Task: estimate the HSE result for CaMg₅Ge₂O₂ [Imm2, orthorhombic].
Answer: formation energy per atom -1.17 eV atom⁻¹

Q: What does GGA-PBEsol give for GaAl₅N₃P₃ [P3m1, trigonal]?
A: The formation energy per atom is -0.70 eV atom⁻¹.